At the DFT-HSE06 level, an Au-for-Mo substitution (AuMo) in A15 IrMo3 (1 out of 24) (remark: doubtful: it includes the strain energy of another functional's geometry) shows a ΔE_sub of 0.53 eV.
At the DFT-PBEsol level, ordered Cd0.75Hg0.25Se0.25S0.75 in Amm2, orthorhombic shows a heat of formation of -0.49 eV/atom.
According to DFT-PBEsol, Ir2MnTa in P4/mmm, tetragonal has a length of lattice vector a of 3.872 angstrom and a unit cell dimension c of 3.766 angstrom.
At the DFT-r2SCAN level, a neutral Ge vacancy (VGe) in GeMgPdPt in F-43m, cubic (32-atom supercell, elemental reference states) (remark: doubtful) shows an E_form of 0.96 eV.
At the r2SCAN+D3(BJ) level, a Ca-for-Ba substitution (CaBa) in Ba2Sr2Zn in I4/mmm, tetragonal (doped with 10% calcium) shows a density of states N(E) averaged over approximately EF ± 0.4 eV of 1.074 states/eV per atom.
At the DFT-PBEsol level, BaS3Se3Ta2 in Cm, monoclinic shows a heat of formation of -1.01 eV/atom.
At the TM level, a neutral La vacancy (VLa) (next to 2 Bi, 1 Co, 4 La and 3 Sn) in BiCoLa4Sn in P21/m, monoclinic (28-atom supercell, elemental reference states) (remark: doubtful: it includes the strain energy of another functional's geometry) shows an E_form of 3.37 eV.
According to DFT-PBEsol, Co3GaZr8 in P422, tetragonal has a heat of formation of -0.31 eV/atom.